HSE06 on r2SCAN geometries run on non-crystalline InGaZnO4, O atom (bonded to 1 In and 2 Ga; 2.80 Å from the defect) at an O vacancy (charge +2; the missing O was bonded to 2 In and 1 Ga; nearest metals Ga at 2.1 Å, In at 2.5 Å, In at 2.5 Å, Ga at 2.6 Å and Ga at 3.3 Å) (remark: such values missed their lab check; a learned potential made the glass) finished: ¹⁷O quadrupole coupling C_Q (eQV_zz/h) = 5.75 MHz
G₀W₀@r2SCAN + r2SCAN relaxation energies run on α-Al2O3 (#167), interstitial nitrogen (N_i) (remark: a lower state may be missing; the host's gap may be too narrow; not converged with the cell's size; not checked against measurements) finished: (-/0) CTL above the VBM = 4.51 eV